Simulation summary

| Crystal | Space group | Case | Theory | DOS near EF (about ±0.4 eV) [states/eV per atom] |
|---|---|---|---|---|
| ScPdSi | P31m | Ta_Sc defect, 1-in-9 replacement | DFT (PBEsol) | 0.526 |
| BaNb5O8 | P4/m | - | r2SCAN+D3(BJ)-ATM | 0.166 |